DFT results

conversion of adsorbed CH₃C(CH₂)N and adsorbed oxygen into adsorbed CH₃C(CH)N and adsorbed OH on Co(0001) by harmonic transition-state theory on RPBE//rev-vdW-DF2 -> log₁₀(k1/s⁻¹), forward step, per site with θ = 1 for each adsorbed reactant, T = 200 °C 2.2, log₁₀(k1/s⁻¹), forward step, per site with θ = 1 for each adsorbed reactant, T = 300 °C 4.1, log₁₀(k1/s⁻¹), forward step, per site with θ = 1 for each adsorbed reactant, T = 400 °C 5.5, log10(k_rev/s⁻¹) at 300 °C, per site at unit coverages 6.4
isolated magnesium atom on a free-standing hexagonal BN monolayer with a quadruple vacancy, formed by removing one B atom and the three atoms bonded to it by HSE06+rVV10 on r2SCAN+rVV10 geometries (remark: the same calculation in r2SCAN+rVV10 missed its lab check) -> binding energy at the global-minimum site with respect to the free atom, positive if bound 0.23 eV, ETS (through-sheet penetration, free atom = 0) 0.53 eV, energy relative to an adatom on the pristine sheet at its deepest site -0.07 eV, energy at the top of the pass-through path measured from the adatom state on the pristine monolayer 0.69 eV
SiCl3CH3 adsorbed on Si-terminated ZrSi2(021) (axes c < a < b) by rev-vdW-DF2 -> intra-adsorbate C–H bond length 1.10 Å, intra-adsorbate C–Si bond length 1.85 Å, maximum Si-Cl bond length within the adsorbate 2.06 Å
gas-phase dissociative electron attachment e⁻ + SiF2(NHtBu) → SiF2 + NHtBu⁻ by PBE0-D3(BJ)//ωB97X-D3(BJ) (remark: not checked against measurements) -> thermodynamic energy threshold E_thr at 0 K 1.82 eV
low-density amorphous InGaZnO₄ (5.24 g/cm³), O atom (neighbours Zn at 1.96 Å (which has 4 O), Ga at 1.97 Å (4 O), Zn at 2.12 Å (3 O), In at 2.32 Å (4 O); 3.11 Å from the defect) at an O vacancy (charge +1; the missing O was bonded to 1 In and 3 Zn; nearest metals In at 1.9 Å, Zn at 2.3 Å, Zn at 2.3 Å, Zn at 2.5 Å and Ga at 3.8 Å) by DFT-r2SCAN (remark: not checked against measurements; a learned potential made the glass; this form is never the stable one in HSE06) -> A_iso(¹⁷O) -121 MHz, principal value of A(¹⁷O) with the smallest magnitude -106 MHz, intermediate-magnitude principal value of the ¹⁷O hyperfine tensor -106 MHz, principal ¹⁷O hyperfine coupling constant of largest magnitude -151 MHz
amorphous multicomponent oxide with In, Ga and Zn cations in a mole ratio of 1:1:4, O atom (bonded to 1 In and 4 Zn; to 4 Zn without the defect; 3.32 Å from the defect) at an O vacancy (charge +2; the missing O was bonded to 2 Ga and 1 Zn; nearest metals Zn at 2.6 Å, Ga at 3.0 Å, Zn at 3.1 Å, Ga at 3.1 Å and In at 3.1 Å) by DFT-r2SCAN (remark: such values missed their lab check; a learned potential made the glass; includes a lasting rearrangement of the glass) -> ¹⁷O C_Q 2.54 MHz, quadrupole asymmetry parameter η 0.64
Ba-doped SrTiO₃ perovskite (1 Ba replacing Sr per 4 f.u.), (001) film biaxially strained by +2%, Pm structure, pseudo-cubic cell with a ≤ b by DFT-PBEsol (remark: not checked against measurements; functionals give different space groups; for one orientation of the dopants) -> a-axis length 3.996 Å, unit cell parameter b 3.996 Å, unit cell parameter c 3.858 Å, cell volume per formula unit 61.60 Å^3, average cation–anion–cation bond angle between linked octahedra 171.1 degrees
(0001)-oriented wurtzite GaN between short-circuited silicon-terminated NiSi₂(111) electrodes, 8 cation planes thick, fluorite-type NiSi2 strained to fit the film, abrupt single-domain model, at the interface that the polarization points away from by r2SCAN+rVV10 (remark: not checked against measurements) -> interfacial separation (outermost film cations to first electrode plane) 2.42 Å, rumpling of the electrode's first atomic plane 0.01 Å, Bader charge per unit area of the electrode half nearer the interface 5.80 e/nm², average Bader charge of the film's outermost N atoms -1.73 e, max. height of film N above the film's terminating cation layer 0.68 Å
a-In-Ga-O (cation ratio In:Ga = 1:5), O atom (bonded to 3 Ga; 3.90 Å from the defect) at an O vacancy (charge +2; the missing O was bonded to 3 Ga; nearest metals Ga at 1.7 Å, Ga at 2.1 Å, Ga at 2.2 Å, Ga at 2.4 Å and Ga at 3.2 Å) by LAK on r2SCAN geometries (remark: such values missed their lab check; a learned potential made the glass) -> ¹⁷O C_Q 4.78 MHz
polar orthorhombic (Pca21) ZrO₂ with Sr on 3.12% of the cation sites and compensating vacancies on 1.56% of the O sites, (111) film, +3% biaxial strain, Zr₃₁SrO₆₃ SQS cell, homogeneous polarization switching via Pbcm with O crossing the cation planes by HSE06 on r2SCAN+rVV10 geometries -> calculated Eg (at the transition state) 4.9 eV
organosilicate glass (SiCOH) with 25% of its bridges as Si-CH₂-Si (Si₃₂C₁₆O₄₈H₃₂ model), reaction Si-O + HBr → Si-Br + H-O of one molecule with one Si-O bond, one site picked for a low-lying TS, d(Si–O) = 1.63 Å, ∠Si–O–Si = 130°, attacked Si bound to 3 O + 1 C, leaving O to 2 Si by PBE0-D3(BJ) on r2SCAN+rVV10 geometries (remark: the same calculation in r2SCAN+rVV10 missed its lab check on reaction energies; the glass is a bond-switching model; the attacked bond doesn't fully break) -> reaction energy relative to the gas-phase molecule and the pristine glass (negative = exothermic) 0.51 eV
RuAl(110) (clean surface), Si atom (in C2H7NSi; bonded to H and N, and to 2 Ru and Al of the surface) of reacted SiH3(NMe2) (split into C2H7NSi (on Al and Ru) and 2 × H (on Ru)), θ = 1.00 nm⁻² by RPBE ΔSCF on r2SCAN+rVV10 geometries (remark: its lab check passed, but had no case like this; other products may be lower) -> Si 2p3/2 binding energy (referenced to the Fermi level, calibrated to one measured line) 99.32 eV
the gas-phase reaction Hf(CH3)2Cp2 + Si(OH)(NH2)3 → Hf(OSi(NH2)3)(CH3)2Cp + CpH, second reactant: a molecular model of a silanol on nitride; surface modeled: silicon nitride by PW6B95-D3(BJ)//ωB97X-D3(BJ) (remark: not checked against measurements) -> ΔHr(T = 298 K) 3.1 kJ/mol
epitaxial Co strained to the in-plane lattice of Rh(111) by RPBE (remark: the same calculation in r2SCAN+rVV10 missed its lab check on wetting) -> energy per atom to add ML 1, referenced to strain-free bulk metal (negative if wetting) 0.20 eV, formation energy per atom of monolayer 2 relative to the unstrained bulk metal 0.03 eV, formation energy per atom of monolayer 3 relative to the unstrained bulk metal 0.19 eV, change in surface energy on adding the first monolayer, relative to the bulk metal 0.49 J/m^2, binding energy per atom of the first monolayer relative to free atoms (positive = bound) 4.15 eV, ΔE_bury per atom (first ML beneath one substrate layer) -0.28 eV
gaseous SiCl2(SH)⁻, singlet, anion of: dichloro(sulfanyl)silicon by ωB97X-D3(BJ) -> energy of zero-point vibrations 0.334 eV, lowest harmonic vibrational frequency 132 cm⁻¹, highest harmonic frequency ω_max 2737 cm⁻¹
gas-phase reaction TiCl4 + NH3 → TiCl3(NH2) + HCl by r2SCAN-D4//PBE0-D3(BJ) (remark: not checked against measurements) -> 298 K reaction enthalpy 66.1 kJ/mol